gas-phase reaction AlI3 + H2S → AlI2(SH) + HI
functional: PBE0-D3(BJ)
remark: not checked against measurements; the saddle lies below the separated products; the barrier from the reactants' complex may be much higher
enthalpy of activation at 298 K (one step, relative to separated reactants): 5.1 kJ/mol
single-step activation entropy from isolated reactants at T = 298 K, p = 1 bar: -135 J/(mol K)

gas-phase reaction SiH2Me2 + H2O → SiHMe2(OH) + H2
functional: CCSD(T)//PBE0-D3(BJ)
remark: not checked against measurements; the barrier from the reactants' complex may be much higher
enthalpy of activation at 298 K (one step, relative to separated reactants): 156.8 kJ/mol

gas-phase reaction Al(CH3CH2CH2CH2)(CH3)2 → AlH(CH3)2 + CH3CH2CHCH2
functional: RPBE//PBE0-D3(BJ)
remark: the same calculation in ωB97M-V missed its lab check on main-group barriers
single-step activation enthalpy at 298 K: 96.1 kJ/mol

gas-phase reaction Si(CH3)2(N(CH3)2)2 + SiCl(OSiH3)3 → SiCl(CH3)2(N(CH3)2) + Si(OSiH3)3(N(CH3)2), second reactant: a molecular model of a chloride; surface modeled: silica
functional: PBE0-D3(BJ)//ωB97X-D3(BJ)
remark: not checked against measurements; part of the path wasn't followed, so the barrier may be higher
ΔH‡ (298 K, singlet path, vs. separated reactants): 85.3 kJ/mol

gas-phase reaction B(nPr)Cl2 → BHCl2 + propene
functional: ωB97M-V//PBE0-D3(BJ)
remark: this method missed its lab check
single-step enthalpy barrier at 298 K: 155.6 kJ/mol
Gibbs free energy of activation at 298 K and 1 bar (one step): 159 kJ/mol
Gibbs free energy of activation at 500 K and 1 bar (one step): 160 kJ/mol
Gibbs free energy of activation at 700 K and 1 bar (one step): 161 kJ/mol

gas-phase reaction Y(OMe)3 + NH3 → Y(NH2)(OMe)2 + MeOH
functional: ωB97M(2)//ωB97M-V
remark: not checked against measurements; the saddle lies below the separated products; the reactants first form a complex; the barrier from the reactants' complex may be much higher
enthalpy of activation at 298 K (one step, relative to separated reactants): -25.8 kJ/mol

gas-phase reaction Ge(OEt)4 + H2O → Ge(OH)(OEt)3 + EtOH
functional: CCSD(T)//PBE0-D3(BJ)
remark: not checked against measurements; the barrier from the reactants' complex may be much higher
enthalpy of activation at 298 K (one step, relative to separated reactants): 57.4 kJ/mol

vapor-phase SiH2Cl2 addition to MoO2Cl2 producing MoO(SiH2ClO)Cl3
functional: PW6B95-D3(BJ)//ωB97X-D3(BJ)
remark: not checked against measurements
ΔH‡ (298 K, singlet path, vs. separated reactants): 63.7 kJ/mol

gas-phase reaction SiMe3(NHEt) → SiMe3(NH2) + C2H4
functional: ωB97M-V//PBE0-D3(BJ)
remark: not checked against measurements
single-step enthalpy barrier at 298 K: 284.3 kJ/mol
Gibbs free energy of activation at 298 K and 1 bar (one step): 286 kJ/mol
Gibbs free energy of activation at 500 K and 1 bar (one step): 287 kJ/mol
Gibbs free energy of activation at 700 K and 1 bar (one step): 288 kJ/mol

gas-phase reaction Ir(allyl)(chd) + NH3 → Ir(NH2)(chd) + propene, chd: 1,3-cyclohexadiene
functional: CCSD(T)//PBE0-D3(BJ)
remark: not checked against measurements; the barrier from the reactants' complex may be much higher
enthalpy of activation at 298 K (one step, relative to separated reactants): 69.1 kJ/mol

gas-phase reaction MoH2Cp2 + Si(OH)(OSiH3)3 → MoH(OSi(OSiH3)3)Cp2 + H2, second reactant: a molecular model of a lone silanol; surface modeled: silica
functional: PW6B95-D3(BJ)//ωB97X-D3(BJ)
remark: not checked against measurements
ΔH‡ (298 K, singlet path, vs. separated reactants): 136.6 kJ/mol

gas-phase reaction CH3CH2OH + cyclo[OSiH2OSiH2] → CH3CH2OSiH2OSiH2OH, second reactant: a molecular model of a siloxane ring of two Si; surface modeled: silica
functional: PBE0-D3(BJ)//ωB97X-D3(BJ)
remark: not checked against measurements
ΔH‡ (298 K, singlet path, vs. separated reactants): 15.8 kJ/mol

TiCl4 + SiHCl3 → Ti(SiCl3)Cl3 + HCl (silylation, gas phase)
functional: r2SCAN-D4//ωB97X-D3(BJ)
remark: not checked against measurements
ΔH‡ (298 K, singlet path, vs. separated reactants): 188.1 kJ/mol

the gas-phase reaction cyclo[CH(SiI3)CHCHCHCH] → cyclo[CHCHCHCHCHI] + SiI2
functional: ωB97M(2)//PBE0-D3(BJ)
remark: the same calculation in ωB97M-V missed its lab check on main-group barriers; the saddle lies below the separated products
single-step activation enthalpy at 298 K: 262.8 kJ/mol

gas-phase reaction Ir(Me-amd)(chd) + NH3 → Ir(NH2)(chd) + HMe-amd, Me-amd: N,N'-dimethylacetamidinato, chd: 1,3-cyclohexadiene
functional: PBE0-D3(BJ)
remark: not checked against measurements; the saddle lies below the separated products; the reactants first form a complex; the barrier from the reactants' complex may be much higher
enthalpy of activation at 298 K (one step, relative to separated reactants): -20.4 kJ/mol
single-step activation entropy from isolated reactants at T = 298 K, p = 1 bar: -174 J/(mol K)

the gas-phase protolysis SiBr4 + N2H4 → SiBr3NHNH2 + HBr
functional: PBE0-D3(BJ)//ωB97X-D3(BJ)
remark: the same calculation in ωB97M-V missed its lab check on activation energies
ΔH‡ (298 K, singlet path, vs. separated reactants): 27.7 kJ/mol

gas-phase reaction Al(Me-amd)(CH3)2 → Al(CH3NC(CH2)NCH3)(CH3) + CH4, Me-amd: N,N'-dimethylacetamidinate
functional: rev-vdW-DF2//PBE0-D3(BJ)
remark: the same calculation in ωB97M-V missed its lab check on main-group barriers
single-step activation enthalpy at 298 K: 225.9 kJ/mol

gas-phase reaction Bi(NEt2)3 → BiH(NEt2)2 + EtN=CHMe
functional: ωB97M-V//PBE0-D3(BJ)
remark: not checked against measurements
single-step enthalpy barrier at 298 K: 216.9 kJ/mol
Gibbs free energy of activation at 298 K and 1 bar (one step): 219 kJ/mol
Gibbs free energy of activation at 500 K and 1 bar (one step): 219 kJ/mol
Gibbs free energy of activation at 700 K and 1 bar (one step): 218 kJ/mol

gas-phase reaction BH2(OEt) → BH + EtOH
functional: ωB97M-V//PBE0-D3(BJ)
remark: not checked against measurements; the saddle lies below the separated products
single-step enthalpy barrier at 298 K: 453.6 kJ/mol
Gibbs free energy of activation at 298 K and 1 bar (one step): 452 kJ/mol
Gibbs free energy of activation at 500 K and 1 bar (one step): 450 kJ/mol
Gibbs free energy of activation at 700 K and 1 bar (one step): 448 kJ/mol

the gas-phase reaction BCl2(OiPr) → BCl2(OH) + propene
functional: r2SCAN-D4//PBE0-D3(BJ)
remark: not checked against measurements
single-step enthalpy barrier at 298 K: 205.4 kJ/mol

gas-phase reaction Al(CH3)2F → Al(CH2)F + CH4
functional: r2SCAN+rVV10//PBE0-D3(BJ)
remark: the same calculation in ωB97M-V missed its lab check on main-group barriers
single-step activation enthalpy at 298 K: 318.4 kJ/mol

gas-phase reaction ZrCp2Cl2 + NH3 → ZrCpCl2(NH2) + CpH
functional: CCSD(T)//PBE0-D3(BJ)
remark: not checked against measurements; the barrier from the reactants' complex may be much higher
enthalpy of activation at 298 K (one step, relative to separated reactants): 145.9 kJ/mol

the gas-phase oxidative addition Ru(CH3)Cp(CO) + SiH2Cl2 → Ru(SiH2Cl)(CH3)CpCl(CO)
functional: ωB97M-V//ωB97X-D3(BJ)
remark: this method missed its lab check on activation energies; part of the path wasn't followed, so the barrier may be higher
ΔH‡ (298 K, singlet path, vs. separated reactants): -44.8 kJ/mol

gas-phase reaction In(NEtMe)3 + H2O → In(NEtMe)2(OH) + HNEtMe
functional: ωB97M(2)//PBE0-D3(BJ)
remark: not checked against measurements; the saddle lies below the separated products; the reactants first form a complex; the barrier from the reactants' complex may be much higher
enthalpy of activation at 298 K (one step, relative to separated reactants): -49.1 kJ/mol